PET-OMat-S (machine-learned potential) predicts that Zr5Al2Ge3 (R-3m, rhombohedral) has a lowest zone-centre optic mode frequency (negative when imaginary) of 52.51 cm^-1.

GGA-PBEsol gives Ti4ZrSiN2 (P-6m2) a lowest zone-centre optic mode frequency (negative when imaginary) of -34.74 cm^-1.

PET-OMat-S (machine-learned potential) predicts that PtAu2AgIn2 (R3m, rhombohedral) has a lowest zone-centre optic mode frequency (negative when imaginary) of 51.90 cm^-1.

GFN1-xTB (tight binding) gives V6C3O (R3, rhombohedral) a lowest zone-centre optic mode frequency (negative when imaginary) of 137.1 cm^-1.

rigid-ion Morse (force field) gives MnGeO3 (R32, rhombohedral) (remark: not the ground state) a lowest zone-centre optic mode frequency (negative when imaginary) of 125.4 cm^-1.

GGA-PBEsol predicts that NiAl2B2 (P4/mbm, tetragonal) has a lowest zone-centre optic mode frequency (negative when imaginary) of 179.7 cm^-1.

r2SCAN meta-GGA gives M-carbon (C) (C2/m) a lowest zone-centre optic mode frequency (negative when imaginary) of 486.3 cm^-1.

PET-MAD-S 1.6 (machine-learned potential) gives Sn2ZnSb2 (P3m1, trigonal) a lowest zone-centre optic mode frequency (negative when imaginary) of 30.68 cm^-1.

PET-OMat-S (machine-learned potential) gives PbGe2SeTe2 (I4/mmm) a lowest zone-centre optic mode frequency (negative when imaginary) of -95.62 cm^-1.

MACE-MPA-0 (machine-learned potential) gives HfZrZnCuSn4 (Pmm2, orthorhombic) a lowest zone-centre optic mode frequency (negative when imaginary) of 38.19 cm^-1.

MACE-MPA-0 (machine-learned potential) predicts that TaNbCo3Cu (R3m, rhombohedral) has a lowest zone-centre optic mode frequency (negative when imaginary) of 51.63 cm^-1.

GGA-PBEsol predicts that Ta2IrNi8 (C2/m, monoclinic) has a lowest zone-centre optic mode frequency (negative when imaginary) of 109.8 cm^-1.

HSE06 hybrid DFT gives Na2MnS2 (Ibam) (remark: not the ground state) a lowest zone-centre optic mode frequency (negative when imaginary) of -26.35 cm^-1.

PET-OMAD-S (machine-learned potential) predicts that ScPt5Pb2 (I4/mmm, tetragonal) has a lowest zone-centre optic mode frequency (negative when imaginary) of 48.05 cm^-1.

MACE-MPA-0+D3(BJ) (machine-learned potential) gives Ga2Si4O11 (P-1, triclinic) a lowest zone-centre optic mode frequency (negative when imaginary) of -155.0 cm^-1.

SevenNet-l3i5 (machine-learned potential) gives Ru2VO6 (Cmmm, orthorhombic) (remark: doubtful: it relaxed to a cell whose proportions differ from the given one's by over 8%) a lowest zone-centre optic mode frequency (negative when imaginary) of -264.5 cm^-1.

PET-OMat-S (machine-learned potential) gives Nb3HfSi2Sn2 (P-6m2, hexagonal) a lowest zone-centre optic mode frequency (negative when imaginary) of 46.29 cm^-1.

PET-OMat-S (machine-learned potential) gives Au3Ge (I4/mmm, tetragonal) a lowest zone-centre optic mode frequency (negative when imaginary) of 53.33 cm^-1.

r2SCAN meta-GGA predicts that Mg2Ta2O7 (C2/m) has a lowest zone-centre optic mode frequency (negative when imaginary) of 15.46 cm^-1.

HSE06 hybrid DFT predicts that HfNi4Cd (F-43m, cubic) has a lowest zone-centre optic mode frequency (negative when imaginary) of 107.5 cm^-1.

MACE-MPA-0 (machine-learned potential) gives YHfZr6Cu4 (I4mm, tetragonal) a lowest zone-centre optic mode frequency (negative when imaginary) of 49.72 cm^-1.

MACE-MPA-0 (machine-learned potential) gives Hf2SnO (Cc, monoclinic) a lowest zone-centre optic mode frequency (negative when imaginary) of 36.94 cm^-1.

PET-OMAD-S+D3(BJ) (machine-learned potential) predicts that GeBiSe3 (R-3, rhombohedral) has a lowest zone-centre optic mode frequency (negative when imaginary) of 30.60 cm^-1.

PET-MAD-S 1.6 (machine-learned potential) gives Zr4MoGe3 (I4/mcm, tetragonal) a lowest zone-centre optic mode frequency (negative when imaginary) of 79.72 cm^-1.

GGA-PBEsol predicts that Cd2ScPd3 (P4/mmm) has a lowest zone-centre optic mode frequency (negative when imaginary) of 86.01 cm^-1.

GGA-PBEsol predicts that Hf3ZrSi2Te2 (P3m1, trigonal) has a lowest zone-centre optic mode frequency (negative when imaginary) of 75.96 cm^-1.

GGA-PBEsol predicts that InAl3P4 (Amm2, orthorhombic) (-1% biaxial strain in the (100) plane) has a lowest zone-centre optic mode frequency (negative when imaginary) of 62.61 cm^-1, a direction-averaged optical dielectric constant of 8.886 and a directionally averaged long-wavelength refractive index of 2.981.

GGA-PBEsol predicts that CaPuO4 (R-3m, rhombohedral) has a lowest zone-centre optic mode frequency (negative when imaginary) of 166.8 cm^-1.

PET-MAD-S 1.6 (machine-learned potential) predicts that L12 TiAl3 (-1% uniaxial strain along [110]) has a lowest zone-centre optic mode frequency (negative when imaginary) of 280.4 cm^-1.

MACE-MPA-0 (machine-learned potential) gives Nb8Co (I4/mmm, tetragonal) a lowest zone-centre optic mode frequency (negative when imaginary) of 93.55 cm^-1.

PET-OMAD-S (machine-learned potential) predicts that ZrScZn4 (P63mc, hexagonal) has a lowest zone-centre optic mode frequency (negative when imaginary) of 88.03 cm^-1.

MACE-MPA-0 (machine-learned potential) predicts that LaHgGa2Al4 (P4/mmm, tetragonal) (remark: doubtful: it relaxed to a cell whose proportions differ from the given one's by over 8%) has a lowest zone-centre optic mode frequency (negative when imaginary) of 27.47 cm^-1.